Computed values

Task: estimate the r2SCAN result for a Zn atom (bonded to 4 O; 3.31 Å from the defect) at interstitial H (charge -1; as H on metal; nearest metals Ga at 1.6 Å, In at 2.1 Å, Zn at 2.6 Å, Zn at 3.2 Å and Zn at 3.3 Å) in melt-quenched amorphous InGaZnO4 (quench rate 3 K/ps) (remark: such values missed their lab check; a learned potential made the glass; usually not the lowest form at this charge; includes a lasting rearrangement of the glass).
Answer: ⁶⁷Zn quadrupole coupling C_Q (eQV_zz/h) -13.4 MHz and asymmetry parameter of the nuclear quadrupole interaction 0.75

Task: estimate the B2GP-PLYP-D3(BJ)//ωB97X-D3(BJ) result for the reaction MoO2S(g) + e⁻ → MoOS⁺(g) + O⁻(g) + e⁻ (remark: not checked against measurements).
Answer: Eth (thermochemical, 0 K) 12.82 eV

Q: What does r2SCAN+rVV10 give for an F atom (in C2F3O2; bonded to C; one of 3 alike) of reacted CF3COOH (split into C2F3O2 (on Si) and H (on Si)) on clean Si(100)-p(2×2) surface with asymmetric dimers (surface concentration Γ = 0.85 nm⁻²) (remark: other products may be lower)?
A: The bond length d(F-C) is 1.34 Å and the z coordinate relative to the highest non-hydrogen atom of the slab without adsorbate is 2.5 Å.

Q: What does PBEsol give for sulfur incorporated on the aluminum sublattice at the Σ5 (210) symmetric tilt grain boundary about [001] in CsCl-type RuAl (solute concentration per unit boundary area: 0.84 nm⁻²) (remark: not checked against measurements)?
A: The segregation energy relative to the equivalent site in bulk RuAl (negative if bound), most stable site is -1.00 eV.

Task: estimate the HISS result for an N dangling bond (backed by two Si) with added F near the interface of nitrided SiO2 on Si(001) (2.0 Å into the amorphous SiO2 from interface 2) (remark: one site in one model; shallow levels aren't counted; a lower structure may be missing).
Answer: defect charge stable across the Si bandgap 0.00 e

Task: estimate the LAK + Boltzmann transport result for the Al-terminated (100) surface of CsCl-type NiAl with one Si adatom per supercell (131 Å² surface supercell) (remark: the same calculation in r2SCAN missed its lab check on pure metals).
Answer: 1 − p, with p the Fuchs specularity parameter (0 for specular reflection) 0.232, resistivity size-effect coefficient per surface, Δρ × t, thick-film limit 2.62 μΩ cm nm, non-specular (diffuse) scattering cross section per defect 27.6 Å² and excess ρ·t over the clean surface for a normalized defect density of 1 nm⁻² 3.12 μΩ cm nm

Task: estimate the r2SCAN+rVV10 result for an isolated slab with 8 metal-atom layers built from bulk non-polar Pbcn ZrO2 in the (011) orientation (Miller indices referred to a 5.0 × 5.6 × 5.2 Å cell, 3 H2O adsorbed per 38 Å² surface cell on each side) (remark: not checked against measurements; the Pbcn crystal isn't quite a minimum; sensitive to the arrangement of H).
Answer: interlayer relaxation between cation layers 7 and 8 relative to the bulk (numbered from the surface with the higher vacuum level) -1.9 %

Q: What does scalar-relativistic r2SCAN give for the Fe + Pb system (two neutral atoms in free space) (lowest-energy state found, ratio of the interatomic potential to the unscreened nuclear repulsion) (remark: not checked against measurements; lacks spin-orbit coupling, which matters here)?
A: The screening function of the repulsive pair potential at 1 Å is 0.00617, the screening function of the repulsive pair potential at 1.1 Å is 0.00443, the screening function of the repulsive pair potential at 1.2 Å is 0.00316, the screening function of the repulsive pair potential at 1.3 Å is 0.00223, the screening function of the repulsive pair potential at 1.4 Å is 0.00156 and the screening function of the repulsive pair potential at 1.5 Å is 0.00106.

Task: estimate the r2SCAN+rVV10 result for Al0.83Sc0.17N, layered hexagonal, buckling suppressed by constraint, Lu dopant on 12.5% of cation sites (zero pressure, one Al34Sc8Lu6N48 SQS).
Answer: mean atomic charge of Al from Bader analysis 2.51 e, mean atomic charge of Lu from Bader analysis 1.92 e, mean atomic charge of Sc from Bader analysis 1.88 e and mean atomic charge of N from Bader analysis -2.33 e

Task: estimate the HSE06 result for missing O atom with N added, near the boundary of amorphous SiO2 on amorphous InGaZnO4 (model 2) (z = 2.3 Å into amorphous InGaZnO4, with z = 0 at interface 1) (remark: one site in one model; this method missed its lab check).
Answer: isotropic N-14 hyperfine coupling constant of the atom with the largest spin density, charge state +2 21.5 MHz

Q: What does a mean-field microkinetic model on RPBE//rev-vdW-DF2 (worse than guessing on published processes) give for thermal ALD of Mo on Mo(110) from Mo(C6H6)(CO)3, then O2, then NH3 (doses: 10 Pa for 2 s then 100 Pa for 10 s then 100 Pa for 10 s, with 5 s purges) (remark: this model missed its lab check; the model has no sink for the precursor's carbon, so any that stays limits growth; saturation is unsure, as dense layers rebuild the surface; near this end, growth that counts as self-limited may still rise with the dose)?
A: The T_min of the ALD window (scan range 50–400 °C) is 175 °C.

Q: What does RPBE//rev-vdW-DF2 give for the CH2CCC + O → CHCCC + OH reaction with all species adsorbed on Ru(0001) (remark: not checked against measurements)?
A: The surface reaction energy ΔE, each adsorbate in its own cell is 0.66 eV.

Task: estimate the RPBE on r2SCAN+rVV10 geometries result for single Pt atom on freestanding pristine monolayer 1T-ZrS2 (remark: not checked against measurements; may not be converged).
Answer: through-plane migration barrier across the sheet from the landing site 2.14 eV

Q: What does r2SCAN+rVV10 give for tetrakis(dimethylamido)hafnium adsorbed on a full inhibitor layer of butylamine (bound by BuNH2 → C4H10N* + ½ H2; 6.1 per nm²), less one molecule per cell, on clean tungsten (110) surface (cell footprint 1.48 nm²)?
A: The min. d(H···H) between adsorbate and inhibitor is 2.21 Å, the h(Hf) of the precursor above the uppermost heavy atom of the unperturbed layer is 3.1 Å and the net Bader charge on the adsorbed molecule is 0.01 e.

Q: What does a collision-limit estimate on ωB97M-V//PBE0-D3(BJ) with Lindemann falloff give for the gas-phase reaction cyclo[CH2CHCHCH2CHCHCHCH] → cyclo[CH2CHCHCHCHCHCHCH] + H (remark: not checked against measurements)?
A: The upper bound on the rate constant as log10(k/s⁻¹), 300 °C, 100 Pa N2 is -11.8.

Q: What does CCSD(T)//ωB97X-D3(BJ) give for gaseous ZrCl(NH2) (name: amidochlorozirconium) (remark: not checked against measurements; a ground state's spin is unsure)?
A: The IE_v is 6.83 eV, the first adiabatic ionization energy is 6.57 eV, the EA_vert is 0.99 eV and the EA_ad is 1.13 eV.

Task: estimate the DD-r2SCAN result for interstitial Pt in wurtzite GaN [P63mc] (in its lowest form at each charge) (remark: not checked against measurements).
Answer: lowest eigenvalue of the elastic dipole tensor in charge state +2, with the Fermi level at the VBM (positive for lattice expansion) 26.4 eV, middle principal elastic dipole moment at charge +2, Fermi level at VBM (sign convention: positive expands the crystal) 29.4 eV and P1 in the +2 charge state for EF = Ev (elastic dipole principal values ordered P1 ≥ P2 ≥ P3, positive for dilatation of the crystal) 32.8 eV

Task: estimate the r2SCAN result for Al migration by the interstitial mechanism in W2N [I41/amd].
Answer: QB(Al, TS) from Bader charge analysis 2.06 e, magnetic moment of Al at the transition state 0.0 μB, relaxation volume ΔV_rel at the transition state 20.7 Å3, minimum Al-N distance at the transition state 1.99 Å and minimum Al-W distance at the transition state 2.23 Å

Q: What does scalar-relativistic r2SCAN give for the Zn + Pb system (two neutral atoms in free space) (energetically lowest electronic state obtained)?
A: The energy of the next electron configuration found above the lowest at 2 Å separation is 0.99 eV, the energy of the next electron configuration found above the lowest at 2.2 Å separation is 0.98 eV and the energy of the next electron configuration found above the lowest at 2.4 Å separation is 0.98 eV.

Q: What does rev-vdW-DF2 give for IrO(CH2CHCH2)/Ir(211)?
A: The shortest adsorbate-surface Ir-Ir bond length is 2.64 Å, the shortest C-Ir distance (adsorbate C, surface Ir) is 2.13 Å, the shortest O-Ir distance (adsorbate O, surface Ir) is 1.91 Å, the longest Ir–C bond in the adsorbed species is 2.20 Å, the largest C-C bond length inside the adsorbate is 1.49 Å and the Ir–O bond length in the adsorbate is 1.98 Å.

Q: What does rev-vdW-DF2 give for the GaS/GaS bilayer at 0° twist with its top layer translated halfway from AbbA BccB to AbbA CaaC registry (site order bottom to top, uppercase = anion, E_ext = D/ε0 along +z (up), fixed ions) (remark: not checked against measurements)?
A: The energy relative to AbbA BccB stacking at 2 V/nm is 13.11 meV per unit cell.

Q: What does PBEsol + a Boltzmann size-effect model give for Cd3In [Pm-3m] ((111) top surface, current along [10-1], single crystal with fully diffuse surfaces) (remark: not checked against measurements; its bulk resistivity comes from a calculation that missed its lab check; the lattice has imaginary phonons at 295 K in one or more functionals)?
A: The resistivity at 295 K for a film thickness of 5 nm is 15.1 μΩ cm, the resistivity at 295 K for a film thickness of 10 nm is 11.6 μΩ cm and the resistivity at 295 K for a film thickness of 20 nm is 9.68 μΩ cm.

Task: estimate the RPBE-D3//r2SCAN+rVV10 result for Hf(OMe)4 adsorbed on β-Si3N4(0001) with 6.0 F and 6.0 NH per nm² (coverage 0.67 per nm², intact) (remark: not checked against measurements; counts from the monomer, though the vapour can be largely dimers; at best metastable, as a reacted form is lower in r2SCAN+rVV10).
Answer: adsorption energy E_ads (negative = exothermic) -0.70 eV

Q: What does scalar-relativistic r2SCAN give for the Cr + Lu system (two neutral atoms in free space) (lowest-lying state found, measured from the free-atom dissociation limit) (remark: not checked against measurements)?
A: The interatomic potential at 0.7 Å is 629.4 eV, the interatomic potential at 0.8 Å is 354.3 eV, the interatomic potential at 0.9 Å is 203.4 eV, the interatomic potential at 1 Å is 120.2 eV, the interatomic potential at 1.1 Å is 72.79 eV and the interatomic potential at 1.2 Å is 44.53 eV.